DFT results

0.25 ML O(hcp)/Ru(0001) in the (2×2) phase, reaction aniline → NHPh* + H* (by N-H scission, on the surface's metal atoms), 1.01 nm² periodic slab model; optB88-vdW//r2SCAN+rVV10 (remark: r2SCAN+rVV10 missed its lab check on barriers); transition-state energy relative to the adsorbed state: 1.49 eV; ΔE‡ relative to the separated reactants: -0.15 eV
(100) silicon with a 2×1 dimer reconstruction and every dimer atom singly H-terminated, etch step (*Si)2(*SiH)SiH + NF2(g) → (*Si)2(*SiH)Si• + NHF2(g) (NF2• taking H), lateral cell size: 1.18 nm²; r2SCAN+rVV10 (remark: this method missed its lab check on barriers; semilocal DFT tends to lower or remove radicals' barriers); ΔE‡ relative to the adsorbed reactants: 0.42 eV; saddle-point energy relative to the separated-reactant asymptote: 0.27 eV; backward barrier from the surface-bound products: 0.27 eV; effective activation energy Ea,eff (largest rise from any state to any subsequent state, desorption included): 0.42 eV
amorphous Si3N4 with 4.3 NH2 and 4.3 NH per nm², reaction [C2H3O2]* + Ru(acac)3 → acac* + [C2H3O2]Ru(acac)2 (Ru(acac)3 = tris(acetylacetonato)ruthenium) at a full inhibitor layer of acetic acid (bound by AcOH + NH2* → C2H3O2* + NH3; 4.3 per nm²), 1.16 nm² cell; r2SCAN+rVV10 (remark: not checked against measurements; crowded by its periodic images; from a constrained structure, not a true saddle; its edge-sharing tetrahedra may be unusually reactive; one patch of a glass that a learned potential made; the slab has a lower form); transition-state energy relative to the adsorbed state: 4.08 eV
a-Al2O3 (7.2 OH/nm²), reaction C2H2N3* + H2 → triazole + H* at a full inhibitor layer of 1,2,4-triazole (bound by triazole + OH* → C2H2N3* + H2O; 2.7 per nm²), 1.11 nm² periodic slab model; HSE06-D3(BJ)//r2SCAN+rVV10 (remark: r2SCAN+rVV10 missed its lab check on layers' densities and losses; one patch of a glass that a learned potential made; the slab has a lower form); transition-state energy relative to the adsorbed state: 2.71 eV; ΔE‡ relative to the separated reactants: 2.64 eV; reaction energy to the adsorbed products, relative to the separated reactants: 1.76 eV; reaction energy from the separated reactants to the separated products: 2.77 eV; by-product desorption energy: 1.01 eV
amorphous SiO2 with 4.1 OH per nm², etch step (*O)3SiF + HF(g) → (*O)2SiF2 + *OH (HF breaking the Si-O back bond), at a site where one Si atom starts bonded to F at 1.59, O at 1.60, O at 1.63, O at 1.63 Å, 1.45 nm² cell; ωB97M-V//r2SCAN+rVV10 with a CCSD(T) cluster correction (remark: r2SCAN+rVV10 missed its lab check on barriers; one patch of a glass that a learned potential made; one site of one small amorphous model; the reference surface relaxed to a lower form; the surface is metastable, as it has a lower form); intrinsic barrier from the adsorbed state: 1.32 eV; saddle-point energy relative to the separated reactants: 0.84 eV; backward reaction barrier: 1.90 eV
clean (111) facet of Cu, reaction C2H5O* → C2H5* + O* at a full inhibitor layer of ethanol (bound by EtOH → C2H5O* + ½ H2; 4.7 per nm²), 1.48 nm² periodic slab model; optB88-vdW//r2SCAN+rVV10 (remark: r2SCAN+rVV10 missed its lab check on layers' densities and losses); energy barrier to reaction: 1.70 eV
H:Si0.5Ge0.5(100)-2×1 (two H per dimer, one on each atom), reaction Si-H* + Hf(NEtMe)4 → Si-Hf(NEtMe)3* + HNEtMe (ligand exchange on a hydrogen-ended surface), 1.22 nm² simulation cell; rev-vdW-DF2//r2SCAN+rVV10 (remark: not checked against measurements; a lower path may exist; one random arrangement of the alloy); forward reaction barrier from the adsorbed state: 0.56 eV; ΔETS with reactants at infinite separation as reference: -0.25 eV; backward barrier from the adsorbed products: 0.24 eV; Ea,overall incl. desorption (largest energy increase from any state to a later one): 0.67 eV
bare monoclinic HfO2(-111), ligand transfer O* + NbCl5 → O-NbCl4* + Cl*, which hands Cl to a top Hf atom (originally bonded to 6 O), 1.31 nm² cell; r2SCAN+rVV10 (remark: not checked against measurements; a higher saddle may lie on the way); intrinsic barrier from the adsorbed state: 0.39 eV; saddle-point energy relative to the separated reactants: -3.03 eV; backward reaction barrier: 0.65 eV
otherwise clean Si(001)-2×1 with one C atom in the nearest top site of the same kind that isn't bonded to the site, reaction H* + H* → H2(g) (recombinative desorption) at neighbouring atoms of two dimers in one row (Si-H and Si-H), 2.36 nm² simulation cell; rev-vdW-DF2//r2SCAN+rVV10 (remark: r2SCAN+rVV10 missed its lab check on barriers; a bare dimer is flat rather than buckled in some state; a state with two lone dangling bonds may have a lower, spin-polarized form); ΔE‡: 2.01 eV; backward barrier from the adsorbed products: 0.10 eV
bare rutile SnO2(110), etch step CHF3(g) → CF2 (near the surface, with no covalent bond to it) + F (on 1 Sn) + H (on 1 O) (CHF3 breaking its C-F bond), 1.29 nm² cell; r2SCAN+rVV10 (remark: not checked against measurements; sensitive to the slab's thickness); ΔE‡ relative to the adsorbed reactants: 0.72 eV; saddle-point energy relative to the separated-reactant asymptote: -0.07 eV; effective barrier (largest energy rise from an earlier to a later state along the pathway): 0.72 eV
TiN(100) (clean surface), reaction MeSH → SMe* + H* (by S-H scission, on the surface's metal atoms; MeSH = methanethiol), 1.16 nm² periodic slab model; RPBE//r2SCAN+rVV10 (remark: r2SCAN+rVV10 missed its lab check on barriers; a structure isn't fully relaxed); transition-state energy relative to the adsorbed state: 0.75 eV; ΔE‡ relative to the separated reactants: 0.71 eV
clean (10-10)-oriented GaN surface, reaction NH2N(CH3)2(g) → NH2* + N(CH3)2* (dissociative adsorption; NH2 goes to the N atom and N(CH3)2 to the Ga atom) at two top atoms that surface each other across a trough (bare Ga and bare N), 1.32 nm² simulation cell; rev-vdW-DF2//r2SCAN+rVV10 (remark: r2SCAN+rVV10 missed its lab check on barriers); forward reaction barrier from the adsorbed state: 2.38 eV; ΔETS with reactants at infinite separation as reference: 0.28 eV; backward reaction barrier: 1.58 eV